At the PBE+U level, MnCo3Fe8O16 (P-4m2, #115) shows an enthalpy of formation of -1.68 eV/atom. According to PBE+U, EuMo2Fe10 (Immm, #71) has an enthalpy of formation of 0.11 eV/atom. According to r2SCAN meta-GGA, Ca2Sc2O5 (Ima2) has an enthalpy of formation of -3.49 eV/atom. At the DFT (PBEsol) level, ThCu2H2 (P6/mmm, #191) shows an enthalpy of formation of -0.31 eV/atom. According to DFT (PBEsol), Ti6GaAs (P-6m2, #187) has an enthalpy of formation of -0.44 eV/atom. At the DFT-LDA level, MnNbCl6 (P-31m, #162) (remark: doubtful: it includes the strain energy of another functional's geometry) shows an enthalpy of formation of -1.29 eV/atom. At the rSCAN level, silica (Ima2, #46) shows an enthalpy of formation of -3.06 eV/atom. Measurements on SiO2 (alpha quartz, P3121) find a formation enthalpy of -910.7 kJ/mol (single crystal, 298.15 K). At the LAK level, Mg2GeSiO6 (R3, #146) (remark: doubtful: it includes the strain energy of another functional's geometry) shows an enthalpy of formation of -2.69 eV/atom. At the DFT (PBEsol) level, PbCaZrHfO6 (F-43m, #216) shows an enthalpy of formation of -2.93 eV/atom. At the r2SCAN+rVV10 level, PdNiSi2 (Pmn2_1, #31) shows an enthalpy of formation of -0.46 eV/atom. At the DFT-LDA level, Ba3O2S (I4/mmm, #139) shows an enthalpy of formation of -2.63 eV/atom. At the DFT (PBEsol) level, AuAg2CuIn (R3m) shows an enthalpy of formation of 0.08 eV/atom. At the SCAN level, MoPtSe4 (P-6m2) (remark: doubtful: it includes the strain energy of another functional's geometry) shows an enthalpy of formation of -0.27 eV/atom. According to DFT (PBEsol), PtPdGeSi (P4mm, #99) has an enthalpy of formation of -0.51 eV/atom. At the PET-MAD-S 1.6 (machine-learned potential) level, 6H-silicon carbide (input structure in space group P63mc) (remark: doubtful: it includes the strain energy of another functional's geometry) shows an enthalpy of formation of -0.34 eV/atom. In experiments on it, the formation enthalpy is -65.2 kJ/mol (6H, 298 K). According to DFT (PBEsol), ordered Ba0.5Sr0.5Ga5 (P6/mmm, #191) has an enthalpy of formation of -0.27 eV/atom. According to DFT (PBE), LuYSc2O6 (P4/mmm, #123) (remark: doubtful: it includes the strain energy of another functional's geometry) has an enthalpy of formation of -2.98 eV/atom. At the PET-MAD-S 1.6 (machine-learned potential) level, GaBSb2 (Cm, #8) (remark: doubtful: it relaxed to a cell whose proportions differ from the given one's by over 8%) shows an enthalpy of formation of 0.53 eV/atom. According to DFT (PBE), HfTi3NbN5 (R3m, #160) has an enthalpy of formation of -1.58 eV/atom. At the DFT (PBE) level, CoAl6 (I4/mmm, #139) shows an enthalpy of formation of -0.16 eV/atom. According to PET-OMat-S (machine-learned potential), SnHgS2 (P-6m2, #187) (remark: doubtful: it includes the strain energy of another functional's geometry) has an enthalpy of formation of -0.09 eV/atom. According to r2SCAN+rVV10, copper indium oxide (Pna2_1, #33) (remark: doubtful: it includes the strain energy of another functional's geometry) has an enthalpy of formation of -1.07 eV/atom. According to DFT (PBEsol), AgInSn (F-43m, #216) has an enthalpy of formation of 0.17 eV/atom. According to DFT (PBE), AuCu3Ge4 (P2/m, #10) has an enthalpy of formation of 0.05 eV/atom.